[DFT-r2SCAN] Mg2Zr2NiPdIn2 [P-4m2]: volume per atom = 19 Å3/atom
[MVS] YHf4Ni5 [#123]: density of states N(E) averaged over approximately EF ± 0.2 eV = 0.782 states/eV per atom
[PET-MAD-S 1.6 (machine-learned potential)] BaPbAs [#11]: bulk modulus B = 32 GPa
[DFT (LDA)] Ta3NbO10 [#8], +1.6% biaxial strain in the (001) plane: calculated band-gap energy = 1.8 eV
[DFT (LDA)] Ga7N3As4 [#160], at 4 GPa: calculated band-gap energy = 0.0 eV
[DFT-r2SCAN] FePtPd3Ir3 [#25], on the lattice of FePtPd3Ni3: density of states N(E) averaged over approximately EF ± 0.2 eV = 0.847 states/eV per atom, spin polarization ratio near the Fermi energy = -1.74 %, largest single-site spin moment (m_max) = 3.188 Bohr magnetons
[DFT-r2SCAN] LuAu2 [P6/mmm], +3.6% uniaxial strain along [0001]: minimum optical phonon frequency ω_min at the Γ point (imaginary modes negative) = 42.14 cm⁻¹
[GLLB-SC] Na4CdAs2 [#166], +2.4% biaxial strain in the (0001) plane: electron band mass = 0.21 m₀
[GFN1-xTB (tight binding)] InAl3As3Bi [#38]: minimum optical phonon frequency ω_min at the Γ point (imaginary modes negative) = -55.43 cm⁻¹
[DFT-HSE06] YB6 [#221], -1% biaxial strain in the (110) plane: density of states N(E) averaged over approximately EF ± 0.2 eV = 0.104 states/eV per atom
[mBEEF] ScAsRu2O6 [#12]: density of states N(E) averaged over approximately EF ± 0.2 eV = 0.582 states/eV per atom
[DFT-HSE06] Pt9AuSn2 [#123], +3% biaxial strain in the (001) plane: calculated band-gap energy = 0.0 eV
[SevenNet-l3i5+D3(BJ) (machine-learned potential)] K4ThSe4 [#12]: polycrystalline shear modulus in the Voigt-Reuss-Hill approximation = 10.93 GPa, polycrystalline Young's modulus (Hill) = 28.21 GPa, νH = 0.290, polycrystalline longitudinal sound velocity = 3.172 km/s, isotropic aggregate VS = 1.725 km/s, Debye temperature ΘD from the average sound velocity = 174.6 K
[SevenNet-l3i5 (machine-learned potential)] TiFe5 [F-43m]: minimum optical phonon frequency ω_min at the Γ point (imaginary modes negative) = 96.89 cm⁻¹
[rev-vdW-DF2] AlSe2 [#164]: density of states N(E) averaged over approximately EF ± 0.2 eV = 0.655 states/eV per atom, average vF = 5.356 10⁵ m/s, relative total energy (P1 phase taken as zero) = 60.07 meV/atom
[DFT-r2SCAN] IrCo2NiGa4 [#166]: E_f = -0.3 eV/atom